DFT results

ωB97M-V//ωB97X-D3(BJ) predicts that gaseous PdCp2 (name: bis(cyclopentadienyl)palladium) has a C 2p character of the added electron's orbital after structural rearrangement of the anion of 59 %, a Pd 4d character of the added electron's orbital after structural rearrangement of the anion of 40 % and a r_rms of the excess-electron orbital (rearranged anion) of 2.3 Å.